Simulation summary

At the transition-state theory on r²SCAN+rVV10 level, the reaction [C2H3O2]* + Hf(OtBu)4 → OtBu* + [C2H3O2]Hf(OtBu)3* (Hf(OtBu)4 = tetrakis(tert-butoxo)hafnium) at a full inhibitor layer of acetic acid (bound by AcOH → C2H3O2* + ½ H2; 7.6 per nm²) on clean Ru(0001) surface (1.57 nm² supercell, gas pressure 10 Pa) (remark: not checked against measurements; a surface atom is drawn up, over an unknown barrier; from a constrained structure, not a true saddle; with estimated vibrations) shows a log10 of the prefactor of the reaction from the adsorbed state in s⁻¹ (250 °C) of 11.8 and a log10 of the rate constant of the reaction from the adsorbed state in s⁻¹ (250 °C) of -53.8.
According to transition-state theory on r²SCAN+rVV10, the reaction [CHO2]* + Ru(tmm)(CO)3 → [CHO2]Ru(tmm)(CO)2* + CO (Ru(tmm)(CO)3 = tricarbonyl(trimethylenemethane)ruthenium) at a full inhibitor layer of HCOOH (bound by HCOOH + OH* → CHO2* + H2O; 1.4 per nm²), less one molecule per cell, on methyl-functionalized amorphous SiO$_{2}$ (model of SiOCH) with 2.8 Si-CH$_{3}$/nm² and 1.4 OH/nm² (1.45 nm² supercell, gas pressure 10 Pa) (remark: not checked against measurements; from a constrained structure, not a true saddle; one patch of a glass that a learned potential made; the slab may have a lower form; with estimated vibrations) has a log10 of the prefactor of the reaction from the adsorbed state in s⁻¹ (250 °C) of 13.1 and a log10 of the rate constant of the reaction from the adsorbed state in s⁻¹ (250 °C) of -5.6.
At the transition-state theory on r²SCAN+rVV10 level, the reaction RuO2(μ-O)2* + H2 → RuHO(OH)(μ-O)2* on amorphous Si3N4 with 4.3 NH2 and 4.3 NH per nm², carrying the product of RuO4 → RuO4* (with new covalent bonds) (1.16 nm² cell, gas at 10 Pa) (remark: not checked against measurements; a spin crossing wasn't calculated; its edge-sharing tetrahedra may be unusually reactive; one patch of a glass that a learned potential made; the precursor's own reaction is doubtful; the slab has a lower form; with estimated vibrations) shows a log10 of the prefactor of the reaction from the adsorbed state in s⁻¹ (250 °C) of 10.8 and a log10 of the rate constant of the reaction from the adsorbed state in s⁻¹ (250 °C) of 3.4.
At the transition-state theory on r²SCAN+rVV10 level, the reaction [C5H7O2]* + Ru(tmm)(CO)3 → [C5H7O2]Ru(tmm)(CO)2* + CO (Ru(tmm)(CO)3 = tricarbonyl(trimethylenemethane)ruthenium) at a full inhibitor layer of acetylacetone (enol) (bound by Hacac → C5H7O2* + ½ H2; 3.3 per nm²) on clean Mo(110) surface (1.54 nm² supercell, gas pressure 10 Pa) (remark: not checked against measurements; a higher saddle may lie on the way; an unconfirmed saddle; with estimated vibrations) shows a log10 of the prefactor of the reaction from the adsorbed state in s⁻¹ (250 °C) of 10.8 and a log10 of the rate constant of the reaction from the adsorbed state in s⁻¹ (250 °C) of -16.1.
At the transition-state theory on r²SCAN+rVV10 level, the reaction HfI4 → HfI3* + I* at a full inhibitor layer of (dimethylamino)trimethylsilane (bound by SiMe3(NMe2) → SiC5H14N* + ½ H2; 2.0 per nm²) on bare W(110) (1.48 nm² cell, gas at 10 Pa) (remark: not checked against measurements; from a constrained structure, not a true saddle; the inhibitors move aside, over an unknown barrier; the rate leaves out the wait in a deeper state, so may be far too fast; the top may be a constrained point on the way into the layer; with estimated vibrations) shows a log10 of the prefactor of the reaction from the adsorbed state in s⁻¹ (250 °C) of 13.3 and a log10 of the rate constant of the reaction from the adsorbed state in s⁻¹ (250 °C) of 11.7.
According to transition-state theory on r²SCAN+rVV10, the reaction Ru(tmm)(CO)3 → Ru(tmm)(CO)2* + CO* (Ru(tmm)(CO)3 = tricarbonyl(trimethylenemethane)ruthenium) at a full inhibitor layer of ethanethiol (bound by EtSH → C2H5S* + ½ H2; 5.0 per nm²), less one molecule per cell, on TiN (100), bare (1.78 nm² supercell, gas pressure 10 Pa) (remark: not checked against measurements; a higher saddle may lie on the way; from a constrained structure, not a true saddle; with estimated vibrations) has a log10 of the prefactor of the reaction from the adsorbed state in s⁻¹ (250 °C) of 13.1 and a log10 of the rate constant of the reaction from the adsorbed state in s⁻¹ (250 °C) of -10.1.
At the transition-state theory on r²SCAN+rVV10 level, the reaction MoO2Cl* + H2 → MoHOCl(OH)* on amorphous Ta$_{2}$O$_{5}$ with 4.7 OH nm⁻² after the reaction O-H* + MoO$_{2}$Cl$_{2}$ → O-MoO$_{2}$Cl* + HCl (1.27 nm² supercell, gas pressure 10 Pa) (remark: not checked against measurements; one patch of a glass that a learned potential made; the adsorbed and transition states count from slightly different forms of the surface; the precursor's own reaction is doubtful; the reference surface relaxed to a lower form; the slab has a lower form; with estimated vibrations) shows a log10 of the prefactor of the reaction from the adsorbed state in s⁻¹ (250 °C) of 10.6 and a log10 of the rate constant of the reaction from the adsorbed state in s⁻¹ (250 °C) of -3.7.
According to transition-state theory on r²SCAN+rVV10, the reaction [C4H9S]* + Ru(dmbd)(CO)3 → [C4H9S]Ru(dmbd)(CO)2* + CO (Ru(dmbd)(CO)3 = tricarbonyl(2,3-dimethylbutadiene)ruthenium) at a full inhibitor layer of butanethiol (bound by BuSH → C4H9S* + ½ H2; 6.1 per nm²) on clean Cu(111) surface (1.48 nm² supercell, gas pressure 10 Pa) (remark: not checked against measurements; from a constrained structure, not a true saddle; with estimated vibrations) has a log10 of the prefactor of the reaction from the adsorbed state in s⁻¹ (250 °C) of 11.1 and a log10 of the rate constant of the reaction from the adsorbed state in s⁻¹ (250 °C) of -61.8.
At the transition-state theory on r²SCAN+rVV10 level, the reaction MeSH → SMe* + H* (by S-H scission; MeSH = methanethiol) on amorphous Al2O3 with 7.2 OH per nm² (1.11 nm² cell, gas at 10 Pa) (remark: this method missed its lab check on sticking probabilities; one patch of a glass that a learned potential made; the slab has a lower form; with estimated vibrations) shows a log10 of the prefactor of the reaction from the adsorbed state in s⁻¹ (250 °C) of 13.7 and a log10 of the rate constant of the reaction from the adsorbed state in s⁻¹ (250 °C) of 6.2.
At the transition-state theory on r²SCAN+rVV10 level, the reaction MoOF5* + H2 → MoHF5(OH)* on amorphous TiO2 with 4.1 OH per nm², carrying the product of O-H* + MoF6 → O-MoF5* + HF (with that O pulled off the surface in the product's settled form) (1.46 nm² supercell, gas pressure 10 Pa) (remark: not checked against measurements; one patch of a glass that a learned potential made; the precursor's own reaction is doubtful; the reference surface relaxed to a lower form; with estimated vibrations) shows a log10 of the prefactor of the reaction from the adsorbed state in s⁻¹ (250 °C) of 9.3 and a log10 of the rate constant of the reaction from the adsorbed state in s⁻¹ (250 °C) of -11.0.
According to transition-state theory on r²SCAN+rVV10, the reaction Hf(NMe2)4 → Hf(NMe2)3* + NMe2* (Hf(NMe2)4 = tetrakis(dimethylamido)hafnium) on amorphous HfO2 with 6.7 OH per nm² (1.19 nm² cell, gas at 10 Pa) (remark: this method missed its lab check on sticking probabilities; includes a rearrangement of the surface; one patch of a glass that a learned potential made; with estimated vibrations) has a log10 of the prefactor of the reaction from the adsorbed state in s⁻¹ (250 °C) of 12.0 and a log10 of the rate constant of the reaction from the adsorbed state in s⁻¹ (250 °C) of 11.8.
At the transition-state theory on r²SCAN+rVV10 level, the reaction N-H* + AsH3 → N-AsH2* + H2 on amorphous Si$_{2}$N$_{2}$O slab bearing NH$_{2}$ (1.7 nm⁻²), OH (3.4 nm⁻²) and NH (3.4 nm⁻²) (1.18 nm² supercell, gas pressure 10 Pa) (remark: this method missed its lab check on sticking probabilities; its edge-sharing tetrahedra may be unusually reactive; one patch of a glass that a learned potential made; the slab has a lower form; with estimated vibrations) shows a log10 of the prefactor of the reaction from the adsorbed state in s⁻¹ (250 °C) of 11.4 and a log10 of the rate constant of the reaction from the adsorbed state in s⁻¹ (250 °C) of -10.2.